Calculated properties

compound	space group	system	method	remark	result
β-Ga2O3	C2/m, No. 12	Pt substitutional on Ga (PtGa), charge 0, spin 1/2, on the Ga site with 6 O at a mean 2.00 Å, about C1 symmetry, nucleus: O with 3 Ga at 1.89 to 2.11 Å and 1 Pt at 2.06 Å, 2.06 Å from the atom with the most spin	DD-PBE0 on HSE06 geometries	-	isotropic ¹⁷O hyperfine coupling a -12.6 MHz; axial ¹⁷O hyperfine coupling b (A∥ = a + 2b) -2.90 MHz; quadrupole coupling eQVzz/h of ¹⁷O -3.32 MHz; net spin on the atom (in its Voronoi cell) 0.013 electrons
amorphous phase of In-Ga-Zn-O with 3:1:2 cation stoichiometry	-	O atom (bonded to 1 Ga and 2 Zn; 3.64 Å from the defect) at interstitial H (charge -1; as a hydroxyl; nearest metals Ga at 2.6 Å, In at 2.7 Å, In at 2.7 Å, Zn at 2.8 Å and Zn at 2.8 Å)	DFT (r2SCAN)	such values missed their lab check; a learned potential made the glass; metals trap two of the electrons, and in HSE06 such forms are almost never as stable as charge +1; includes a lasting rearrangement of the glass	quadrupole coupling C_Q of ¹⁷O 4.82 MHz; field-gradient asymmetry η 0.21
H2O/Ru(0001) precovered with tmm at a density of 2.9 nm⁻²	-	1.02 nm² cell, tmm: trimethylenemethane	optB88-vdW//rev-vdW-DF2	the same calculation in rev-vdW-DF2 missed its lab check on clean surfaces; it binds differently on the clean surface	change in adsorption energy from the clean surface (positive if weaker) 0.38 eV
arsenic vacancy near the HfO2/GaAs(110) interface	-	3.1 Å into the GaAs from interface 1, the upper (110) face of GaAs against HfO2, at a site bonded to 4 Ga	hybrid DFT (HSE06)	one site in one model; the defect moves or rebonds away from this site; this method missed its lab check	isotropic Ga-69 hyperfine coupling of the atom with the most spin (charge state -2) 2169.0 MHz